Computed values

CoPtCu2 (P4mm), (110) surface, 5.6 Å film; HISS; total magnetic moment per atom: 0.65 μB/atom